DFT results

Al7PdCa2 [#115] was studied in r²SCAN, where its σ_abs/V for a small spherical nanoparticle in water at λ = 400–700 nm equals 12 μm²/μm³ and its σ_abs/V for a small spherical nanoparticle in water at λ = 700–1350 nm equals 4.9 μm²/μm³. AuNiHf [#63] was studied in r²SCAN, where its σ_abs/V for a small spherical nanoparticle in water at λ = 400–700 nm equals 7.9 μm²/μm³ and its σ_abs/V for a small spherical nanoparticle in water at λ = 700–1350 nm equals 5.8 μm²/μm³.